Simulation summary

Task: estimate the the RPA on a reaction (on r2SCAN's orbitals, with some energies from r2SCAN) result for Mg7Ga4 (space group P-6m2) (remark: from its rivals and with the correction of another form of a product).
Answer: RPA energy released on N2 uptake 4.25 eV per molecule

Task: estimate the the RPA on a reaction (on r2SCAN's orbitals, with some energies from r2SCAN) result for Al1 Li1 Pt2 (space group P21) (remark: from its rivals).
Answer: RPA energy released on N2 uptake 1.68 eV per molecule

Task: estimate the the RPA on a reaction (on r2SCAN's orbitals) result for SrTl2 (space group P63/mmc) (reaction: uptake_N2).
Answer: RPA energy released on N2 uptake 0.28 eV per molecule

Task: estimate the the RPA on a reaction (on r2SCAN's orbitals, with some energies from r2SCAN) result for Hg1 Pb1 Sr2 (space group P4/mmm) (reaction: uptake_N2) (remark: from its rivals).
Answer: RPA energy released on N2 uptake 0.27 eV per molecule